Calculated properties

α-cristobalite SiO2(101) with 4.9 single silanols per nm², surface O atom (bonded to H and Si, and to Al of the adsorbate; 0.1 Å below the adsorbate-free surface's top heavy atom) beside reacted AlCl (turned into AlClHO (with OH from the slab, on O and Si)), coverage 0.61 per nm²
functional: r2SCAN ΔSCF on r2SCAN+rVV10 geometries
remark: its lab check passed, but had no case like this; other products may be lower
core-level O 1s binding energy (from the vacuum level of the adsorbate-free surface, calibrated to one measured line): 540.06 eV
core-level O 1s binding-energy shift (relative to the substrate's own line): 2.09 eV
initial-state part of the O 1s shift (relative to the substrate's own line): 1.88 eV
final-state (screening) part of the O 1s shift (relative to the substrate's own line): 0.21 eV

hydroxylated α-Al2O3(0001) surface with 15.3 bridging OH groups per nm², O atom (in CH4AlO; bonded to H and Al; accepting an H bond from O) of the adsorbed product of the step O-AlMe2* + H2O → O-AlMe(OH)* + CH4 (earlier: AlMe3 monomer binds at O-H and loses Me as CH4), adsorbed at a surface density of 0.73 × 10¹⁴ per cm²
functional: r2SCAN ΔSCF on r2SCAN+rVV10 geometries
remark: its lab check passed, but had no case like this; the product may have lower forms
core-level O 1s binding energy (from the vacuum level of the adsorbate-free surface, calibrated to one measured line): 535.26 eV
core-level O 1s binding-energy shift (relative to the substrate's own line): 1.02 eV
initial-state part of the O 1s shift (relative to the substrate's own line): -0.04 eV
final-state (screening) part of the O 1s shift (relative to the substrate's own line): 1.06 eV

bare m-HfO2(001) surface, surface O atom (bonded to 2 Hf, and to Ti of the adsorbate; 0.3 Å above the adsorbate-free surface's top heavy atom; one of 2 alike) beside reacted TiCl4 (split into Cl3Ti (on Hf and O) and Cl (on Hf)), adsorbed at a surface density of 0.95 × 10¹⁴ per cm²
functional: r2SCAN ΔSCF on r2SCAN+rVV10 geometries
remark: its lab check passed, but had no case like this; the surface is metastable, as it has a lower form; other products may be lower
core-level O 1s binding energy (from the vacuum level of the adsorbate-free surface, calibrated to one measured line): 536.34 eV
core-level O 1s binding-energy shift (relative to the substrate's own line): 0.30 eV
initial-state part of the O 1s shift (relative to the substrate's own line): 0.36 eV
final-state (screening) part of the O 1s shift (relative to the substrate's own line): -0.06 eV